DFT results

[HSE06] IrSbTe (No. 31): average volume per atom = 22.8 Å³/atom
[PBEsol] AgCuZn₂ (No. 119): average volume per atom = 13.8 Å³/atom